First-principles data

a Hf adatom on Zn(0001) was studied in r2SCAN+rVV10, where its shortest adatom–Zn bond length at the global-minimum site equals 2.51 Å, its height above the topmost atom of the clean surface at the most stable adsorption site equals 1.78 Å, its Bader charge in the ground-state adsorption site equals 1.02 e and its abs(μ$_{spin}$) on the adatom (Hirshfeld, lowest site) equals 0.00 Bohr magnetons.